Computed values

[PBEsol] hexagonal Sr₇Pt₃ (P6₃mc, No. 186): magnetic moment = 0.00 μB/atom
[HSE06] LiCoAs (P4/nmm): calculated band gap = 0.00 eV
[LDA against the same mixture] cubic TmPd₂Sb (Fm3̄m, No. 225), compare: mixture: energy in LDA above the mixture of its competing phases = 91 meV per atom
[r2SCAN+U] tetragonal Cr₃V₂O₁₀ (P4₂/mnm, No. 136): volume = 9.7 Å³/atom
[r2SCAN] tetragonal ThB₂C₂ (P4/mbm, No. 127): formation energy = -0.45 eV/atom
[HSE06] rhombohedral BaTh(BO₃)₂ (R3̄c, No. 167): calculated least direct gap = 6.10 eV
[r2SCAN] cubic LiMoGa₂ (Fm3̄m, No. 225), no spin: density = 6.88 g/cm³, cohesive energy = 3.16 eV/atom, states at Fermi level = 0.903 per eV per atom
[r2SCAN] tetragonal TiVH (P4/nmm, No. 129): volume = 11.0 Å³/atom